Simulation summary

CS2 (Cmce) / HSE06+D3 / theoretical Eg^dir: 4.269 eV / median optical excitation energy: 5.285 eV
KCN (Cc), at 0.5 GPa / AM05 / theoretical Eg^dir: 5.276 eV
rhombohedral Lu6MoO12 (R-3, no. 148), -3% [0001] uniaxial strain / rMS-RPBEl / theoretical Eg^dir: 2.131 eV
AgFRaS (P4/nmm, no. 129) / HSE / theoretical Eg^dir: 2.279 eV